Calculated properties

La1 O4 Sc2 (131) [Cmcm, No. 63]; r²SCAN+rVV10; surface energy per unit area 1.30 J/m²
HfRhCu2 [I4/mmm], (001) surface; r²SCAN+rVV10; surface energy per unit area 2.43 J/m²
TaSe7F48 [R-3], (11-20) surface; r²SCAN+rVV10 (remark: perhaps lowered by a distortion); surface energy per unit area 0.09 J/m²
YRu2RhB2 [Cmmm], (130) surface; r2SCAN meta-GGA; surface energy per unit area 2.27 J/m²